Computed values

- tetragonal Fe2ThSi2 [I4/mmm]: r2SCAN meta-GGA net moment 0.00 μB/atom
- L12 AuCu3 [Pm-3m], (111) facet: r2SCAN meta-GGA (remark: on (111), next to Cu) energy of H2O's fragments side by side in r2SCAN -0.32 eV